Simulation summary

Pd3Ni on amorphous HfO2 | r²SCAN (remark: a learned potential made the glass) | separated-electrode WF: 4.814 eV | work of separation W_sep without relaxation: 1.513 J/m2
Al3La/amorphous HfO2 | r²SCAN (remark: a learned potential made the glass) | separated-electrode WF: 2.790 eV | work of separation W_sep without relaxation: 2.305 J/m2
largely disordered Mo3Ca/amorphous HfO2, interfacial oxygen 4.5 nm⁻² | r²SCAN (remark: a learned potential made the glass) | separated-electrode WF: 3.187 eV
crystalline Ta3NbN4/amorphous Al2O3 | r²SCAN (remark: a learned potential made the glass) | separated-electrode WF: 4.890 eV | work of separation W_sep without relaxation: 1.151 J/m2